GeSi₂O₆ (C2), +0.75% equibiaxial strain in (001)
functional: PET-OMat-S (machine-learned potential)
volume: 13.8 Å³ per atom

K2ClBr (P-1)
functional: PBEsol
volume: 32.8 Å³ per atom